compound & space group & case & functional & remark & result & experiment \\
\hline
lanthanum chromite & Pm-3m & - & AM05 & not the ground state & net magnetization 0.6 μB per atom & - \\
PbSi5C6 & Cm & - & GGA-PBEsol & - & hole effective mass (harmonic mean over directions) 0.506 m₀ & - \\
Ir3In intermetallic & Pm-3m & - & r²SCAN & - & lowest zone-centre optic mode frequency (negative when imaginary) 93.48 cm^-1 & - \\
L21 VFe2Al & - & -4.5% axial strain along [001] at fixed cross-section & GGA-PBEsol & doubtful & D(E) averaged from about 0.2 eV below to about 0.2 eV above E_F 0.107 states/eV per atom & - \\
Sr2ZrVO6 & P4/mmm & - & GGA-PBE & - & unit cell dimension a 5.670 angstrom; c-axis lattice parameter 4.056 angstrom; density 5.265 g cm⁻³; average nearest-neighbor distance 2.138 angstrom & - \\
iron monophosphide & P6_3/mmc & - & WC & - & D(E) averaged from about 0.2 eV below to about 0.2 eV above E_F 0.861 states/eV per atom; average v_F 3.167 10⁵ m/s & - \\
cubic HfO2 & Fm-3m & - & revPBE & - & static relative permittivity 44 & static permittivity = 22 (single crystal, 298 K, stabilized with 15% yttria) \\
KBiTe2 & R-3m & +1.6% biaxial strain in the (0001) plane, other dimensions held & GGA-PBE & doubtful & static relative permittivity 39 & - \\
CoNi7SiGe7 & Cm & - & GGA-PBEsol & doubtful: the average over energy may be far from the value at the Fermi level itself, and can even change the other way & D(E) averaged from about 0.4 eV below to about 0.4 eV above E_F 0.315 states/eV per atom & - \\
PdPt5Ge3 & Amm2 & - & GGA-PBEsol & - & largest Ge–ligand distance in the first coordination shell 2.773 angstrom & - \\
NiMn intermetallic & R-3m & +3% (0001) biaxial strain, out-of-plane dimension fixed & LDA & - & average nearest-neighbor distance 2.463 angstrom; minimum distance from Mn to its nearest neighbors 2.463 angstrom; largest Mn–ligand distance in the first coordination shell 2.472 angstrom & - \\
InBPAs & Pmm2 & - & GGA-PBEsol & - & volume per atom 19 Å3/atom & - \\